Calculated properties

PBEsol + Landauer transport gives the Mn_Ni substitutional defect at the (011) twin boundary of MnP-type NiSi (solute coverage of 3.01 nm⁻²) (remark: the same calculation in r2SCAN missed its lab check on pure metals' clean boundaries; the functionals differ widely on the added resistance; what a magnetic solute adds depends strongly on the functional; the functionals differ on the solute's moment; may not be converged) a spin-up specific resistance of 4.56 fΩ m² and a spin-resolved specific resistance (spin down) of 4.67 fΩ m². LDA + Landauer transport gives the Σ3 (111) symmetric tilt grain boundary about the [1-10] axis in CsCl-type NiAl, with Co substituting for Ni (solute coverage of 3.52 nm⁻²) (remark: the same calculation in r2SCAN missed its lab check on pure metals' clean boundaries; what a magnetic solute adds depends strongly on the functional; the functionals differ on the solute's moment; may not be converged; its magnetic state is unsure) a spin-up specific resistance of 1.56 fΩ m² and a spin-resolved specific resistance (spin down) of 1.56 fΩ m². PBEsol + Landauer transport gives Mn at the Sc site of the Σ11 (113) symmetric tilt grain boundary about [1-10] in L1₂ Al3Sc (solute coverage of 1.81 nm⁻²) (remark: the same calculation in r2SCAN missed its lab check on pure metals' clean boundaries; what a magnetic solute adds depends strongly on the functional; may not be converged) a spin-up specific resistance of 3.48 fΩ m² and a spin-resolved specific resistance (spin down) of 3.29 fΩ m². r²SCAN + Landauer transport gives Mn at the Σ3(112)[1-10] symmetric tilt GB in fcc Rh (dopant on Rh site, 2.83 dopant atoms/nm²) (remark: this method missed its lab check on pure metals' clean boundaries; the solute hardly binds there; the solute's site lies off the boundary plane; what a magnetic solute adds depends strongly on the functional; may not be converged) a spin-up specific resistance of 0.913 fΩ m² and a spin-resolved specific resistance (spin down) of 1.00 fΩ m². PBEsol + Landauer transport predicts that ruthenium replacing aluminum at a Σ5 (210)[001] symmetrical tilt boundary in CsCl-structured RuAl (solute coverage of 0.84 nm⁻²) (remark: the same calculation in r2SCAN missed its lab check on pure metals' clean boundaries; what a magnetic solute adds depends strongly on the functional; the functionals differ on the solute's moment; may not be converged; its magnetic state is unsure) has a spin-up specific resistance of 3.55 fΩ m² and a spin-resolved specific resistance (spin down) of 3.55 fΩ m². r²SCAN + Landauer transport predicts that Co at the Σ3 (111)[1-10] symmetric tilt grain boundary (coherent twin) in fcc Ir (substituting for Ir, 5.21 solute atoms per nm²) (remark: this method missed its lab check on pure metals' clean boundaries; what a magnetic solute adds depends strongly on the functional; may not be converged) has a spin-up specific resistance of 0.972 fΩ m² and a spin-resolved specific resistance (spin down) of 0.478 fΩ m².